1. m-ZrO2 (111) slab in vacuum (P21/c, 5 cation layers), with 4 × (O replaced by NH) on each face per 49 Å² cell: r2SCAN on r2SCAN+rVV10 geometries (remark: not checked against measurements) surface energy per unit area (mean of both faces, relative to the crystal and free NH3 and H2O at 0 K) 2.84 J/m², ΔE vs. bulk m-phase (P21/c) and free NH3 and H2O at 0 K 874.6 meV per cation, surface functionalization energy per O replaced by NH (from the bare film, reactant NH3, byproduct H2O, negative if downhill) 1.153 eV
2. m-HfO2 (111) slab in vacuum (P21/c, 5 cation layers), with 1 × (O replaced by 2 F) on each face per 49 Å² cell: r2SCAN on r2SCAN+rVV10 geometries (remark: not checked against measurements) surface energy per unit area (mean of both faces, relative to the crystal and free HF and H2O at 0 K) 0.68 J/m², ΔE vs. bulk m-phase (P21/c) and free HF and H2O at 0 K 205.7 meV per cation, surface reaction energy for HF on the bare film, per O swapped for 2 F with H2O eliminated (negative if downhill) -2.454 eV, absolute vacuum-level difference between the two surfaces 0.00 eV
3. unsupported 4-cation-layer (100) slab cleaved from ferroelectric o-Hf0.5Zr0.5O2 (Pca21), polar axis c, Hf and Zr in alternate planes, with 2 H2O taken up on each face per 26 Å² cell: LDA on r2SCAN+rVV10 geometries (remark: the same calculation in r2SCAN+rVV10 missed its lab check) surface energy per unit area (mean of both faces, relative to the crystal and free H2O at 0 K) -0.42 J/m², integral adsorption energy per H2O, starting from the uncovered film (negative for exothermic uptake) -1.763 eV
4. scandium monosilicide (ScSi) [Cmcm, no. 63], (021)-oriented surface, outer planes as cut: Sc/Si/Si/Sc at depths of 0.0/1.1/1.6/2.8 Å, axes: 4.0 × 9.9 × 3.7 Å: RPBE//rev-vdW-DF2 (remark: not checked against measurements) surface energy per unit area 1.71 J/m²